When Sc₂AgCu (No. 63) is calculated with LDA, the computed band gap is 0.00 eV.

When PTeS₂ (No. 1) is calculated with GGA-PBEsol (remark: doubtful: a reported test of magnetic order or of stability may not show what is said of it), the computed band gap is 1.03 eV.